Calculated properties

reaction SiH(SiH3)2-SiH3 + F⁻ (Si-Si cleavage, aqueous, Si cluster model), no further explicit waters, etchant at 1 mol/L, associative path by r2SCAN-D4/SMD//B3LYP-D4 (remark: this method missed its lab check; no saddle was found, so a constrained structure stands in for it; with so few waters the separated reactants lie too high, so the etchant seems too reactive) → ΔG(separated reactants → TS2) for Si–Si bond cleavage at 25 °C 42.1 kJ/mol
anion-doped polar o-HfO2 with 3.12% of the anion sites occupied by N and 1.56% of the O sites vacant as charge compensation, (111) film at +2% biaxial strain, Hf32O61N2 cell, uniform polarization reversal with oxygen crossing the cation planes, through Pbcm by r2SCAN+rVV10 → average anion displacement relative to the cations 0.747 angstrom, mean effective charge of an anion over its switching displacement -2.04 e
cubic ZnS (F-43m) with Al on 3.12% of the Zn sites (8.0×10²⁰ cm⁻³), periodic array of neutral dopants, at the undoped r2SCAN lattice by DFT (r2SCAN) (remark: not checked against measurements; rough, as the carriers share unlike valleys) → mean linear eigenstrain of the cell 0.267 %, linear lattice strain per unit dopant concentration 3.35 Å³, calculated ΔE_g from dopant-induced strain only -0.037 eV
hydroxylated α-cristobalite SiO2(101) (single silanols, 4.9 OH/nm²), band of the O-H stretch of OH bonded to Si and Y (one mode per cell) at the reacting site before the step Y-O-H* + HfCl4 → Y-O-HfCl3* + HCl (earlier: YCp3 binds at O-H and loses Cp as CpH, then H2O replaces the grafted group's Cp with OH, releasing CpH (twice)), 1.6 nm² cell by r2SCAN+rVV10 (remark: one OH had gained or lost an atom beforehand, which the equation doesn't show; noisy force constants) → longitudinal interatomic force constant (Cartesian IFC) of the bond 50.0 eV/Å²
titanium in #194, He interstitial defect (He(i)), most stable site, He next to 3 Ti, He taken from He gas by DFT (r2SCAN) (remark: not checked against measurements) → dissolution energy neglecting zero-point vibrations 2.85 eV, solution energy E_sol including zero-point energy 2.96 eV
amorphous In-Ga-Zn oxide (In:Ga:Zn = 3:1:2), In atom (with a share of the trapped electrons; neighbours O at 2.13, 2.21, 2.28 and 2.43 Å; H at 2.22 Å; nearest metal In at 2.73 Å; 1.96 Å from the defect) at an O vacancy holding one H (charge -1; as H on metal; the missing O was bonded to 3 In and 1 Ga; nearest metals In at 2.0 Å, Ga at 2.1 Å, In at 2.2 Å, In at 2.2 Å and Zn at 3.3 Å) by LAK ΔSCF on r2SCAN geometries (remark: not checked against measurements; a learned potential made the glass; it may ionize in a larger cell; metals trap two of the electrons, and in HSE06 such forms are almost never as stable as charge +1; without the cell's charged background, about 0.2 eV higher per unit of positive charge) → indium 3d core-level binding energy minus its mean value in the film without defects -0.49 eV
tetragonal zirconia, Fe on the Zr site (Fe(Zr)) by r2SCAN with HSE06 band edges (remark: less sure for a partly filled d or f shell; the host's gap may be too narrow; this method missed its lab check) → (-/2-) CTL above the VBM 3.83 eV, (-/2-) CTL below the CBM 1.88 eV
zirconium nitride in #225, in compression along [100], other stresses relaxed by DFT (r2SCAN) → length of the most stretched Zr–N bond at 0% compressive strain 2.293 angstrom, length of the most stretched Zr–N bond at 0.8% compressive strain 2.296 angstrom, length of the most stretched Zr–N bond at 2% compressive strain 2.302 angstrom, length of the most stretched Zr–N bond at 4% compressive strain 2.311 angstrom, length of the most stretched Zr–N bond at 6% compressive strain 2.320 angstrom, length of the most stretched Zr–N bond at 8% compressive strain 2.330 angstrom
rhombohedral perovskite lanthanum aluminate, Hf on the Al site paired with Si on the Al site (Hf(Al)–Si(Al)), charge +2, C1 symmetry, atom: the defect's Si, with 6 O as neighbours by HSE06 at r2SCAN's lattice → highest local vibrational mode (LVM) frequency with only this atom allowed to move 532 cm^-1
Al2O3/Si(001) stack, O atom (bonded to 3 Al at 1.70 to 1.95 Å; 3.8 Å from the defect's centre; 2.8 Å into the amorphous Al2O3 from the interface) at interstitial H (charge -1; 0.9 Å into the Si from the interface) in a stack by r2SCAN ΔSCF on HSE06 geometries (remark: atoms' shifts narrowly missed their lab check; one small model of the interface) → ΔBE (O 1s, same atom, with defect minus without) 1.00 eV
clean (010) facet of β-Ga2O3, reaction Ga* + 3 iPrOH(g) → Ga vacancy holding 3 H + Ga(OiPr)3(g) at a top Ga atom (originally bonded to 3 O), 1.37 nm² cell by ωB97M-V//r2SCAN+rVV10 (remark: r2SCAN+rVV10 missed its lab check on which materials etch; the surface is metastable, as it has a lower form) → net reaction energy per atom removed -2.05 eV
Si_B-doped cubic BN (F-43m) at 6.25% B-site occupancy (5.3×10^21 cm^-3), periodic array of neutral dopants, at the undoped r2SCAN lattice, no spin-orbit coupling by HSE06 on r2SCAN geometries (remark: this method missed its lab check) → electron Drude effective mass 0.441 m_e, intraband plasma frequency 4.08 eV
ligand redistribution RuOF4(g) + BCl3(g) → RuOClF3(g) + BCl2F(g) by transition-state theory with Eckart tunneling on CCSD(T)//ωB97X-D3(BJ) (remark: not checked against measurements; part of the path wasn't followed, so the barrier may be higher; its basis overbinds saddles with such heavy atoms, so the barrier is probably too low) → log10 of the high-pressure-limit rate constant (cm³ molecule⁻¹ s⁻¹) at 100 °C -17.1, log10 of the high-pressure-limit rate constant (cm³ molecule⁻¹ s⁻¹) at 200 °C -16.6, log10 of the high-pressure-limit rate constant (cm³ molecule⁻¹ s⁻¹) at 300 °C -16.1, log10 of the high-pressure-limit rate constant (cm³ molecule⁻¹ s⁻¹) at 400 °C -15.8
ZnSe:Li (F-43m, N_Li = 6.9×10²⁰ cm⁻³, 3.12% of Zn sites), periodic array of neutral dopants, at the undoped r2SCAN lattice, no spin-orbit coupling by TASK on r2SCAN geometries (remark: the same calculation in HSE06 missed its lab check) → calculated change in E_g on adding as many holes to the undoped host in jellium 0.019 eV, blue shift of the absorption edge of the undoped host at the same hole concentration in jellium 0.291 eV, m*_opt (undoped host + jellium, same hole concentration) 0.697 m_e, unscreened plasma energy of the pristine host with as many holes and a uniform compensating background charge 1.17 eV
interstitial H in amorphous Ga-Zn-O with an Ga/Zn atomic ratio of 1/2, 156-atom sample no. 5, Fermi level at the conduction band minimum, against ½H2 by hybrid DFT (HSE06) (remark: a learned potential made the glass; the activation energy is too high, to judge by measurements) → E_f + E_m (lowest formation energy, long-range migration barrier), q = +1 0.79 eV
nickel in #225, in shear on (111) along [1-10], other stresses relaxed by DFT (r2SCAN) → true stress in shear at 15.8% strain 7.20 GPa, true stress in shear at 17.5% strain 6.72 GPa
added Mg atom in a-ZrB2, relaxed from the largest voids, mean over sites by DFT (r2SCAN) (remark: not checked against measurements; a learned potential made the glass) → solution energy relative to bulk Mg 1.21 eV
amorphous phase of In-Ga-Zn-O with 1:1:4 cation stoichiometry, O atom (bonded to 4 Zn; 3.16 Å from the defect) at interstitial H (charge +1; as a hydroxyl; nearest metals Zn at 2.4 Å, Zn at 2.4 Å, Zn at 2.5 Å, Zn at 2.7 Å and In at 2.7 Å) by LAK on r2SCAN geometries (remark: such values missed their lab check; a learned potential made the glass; the sign means little, as η is near 1) → nuclear quadrupole coupling constant C_Q of ¹⁷O 2.01 MHz
ordered Ga0.25Al0.75P in #215, Ta interstitial defect (Ta(i)), an ordered alloy by r2SCAN with HSE06 band edges (remark: a lower state may be missing; spin-orbit coupling matters here, and is left out; less sure for a partly filled d or f shell; a charge may not be stable; an unsure finite-size correction) → (3+/2+) CTL above the VBM 0.01 eV, (3+/2+) CTL below the CBM 2.30 eV
β-silicon nitride, B on the Si site paired with C on the N site (B(Si)–C(N)), on the N site with 3 Si neighbours at a mean 1.74 Å, net spin 1 μB at charge -1 and 0 μB at charge -2, in a metastable form at charge -1 by HISS (remark: the pair isn't bound at some charges; such values missed their lab check) → PL FWHM (0 K, electron capture, initial charge -1) 0.64 eV, photoluminescence linewidth at 0 K for recombination of a valence-band hole with the defect in charge state -2 0.66 eV
a Si dangling bond (backed by two Si and one O) near the interface of SiO2 on Si0.75Ge0.25(001) strained to Si, 0.7 Å into the Si0.75Ge0.25 from interface 2, total charge 0, reaction: Si• + H2O → Si-OH + H by r2SCAN + harmonic transition-state theory (remark: one path at one site in one model; the bonds that change differ from those named; the released atom ends up bonded, not free; only one step of a longer route, starting from an intermediate; only H's modes are counted; no tunnelling; not checked against measurements) → reverse H/D kinetic isotope effect at 125 °C 2.5, reverse H/D kinetic isotope effect at 400 °C 1.8
bare W(110) surface, band of the C-C stretch of CH bonded to two C and W (mixed with the bend of CH bonded to two C and W; the higher in wavenumber of 2 such; 2 modes per cell) at the reacting site after the step RuCp2 → Ru(C5H5)* + C5H5*, 1.1 nm² cell by rev-vdW-DF2 (remark: the product may have lower forms) → d_avg of the bonds involved in the stretching mode 1.479 angstrom
amorphous In-Zn oxide (In:Zn = 1:3), O atom (bonded to 1 In and 3 Zn; 2.69 Å from the defect) at interstitial H (charge +1; as a hydroxyl; nearest metals Zn at 2.3 Å, Zn at 2.5 Å, Zn at 2.5 Å, Zn at 2.5 Å and In at 2.6 Å) by DFT (r2SCAN) (remark: not checked against measurements; a learned potential made the glass; without the cell's charged background, about 0.2 eV higher per unit of positive charge; with the core hole its sign may differ) → initial-state ΔBE(O 1s) vs. the O mean in the defect-free film 0.32 eV, O 1s binding energy shift without final-state effects, relative to the same atom in the absence of the defect 0.10 eV
diffusion of the Ni self-interstitial along the coincidence interface of Si-terminated NiSi2(111) with N-terminated TiN(111), matched at 7:12 surface cells, rotated by 10.9°, TiN strained by -2.8% and -2.8% by DFT-PBEsol (remark: the same calculation in r2SCAN missed its lab check; an idealized interface; a path might leave an antisite behind) → migration barrier along the easiest direction, referenced to bulk -0.51 eV, migration barrier in the easiest direction minus the bulk's, plus the segregation energy -1.90 eV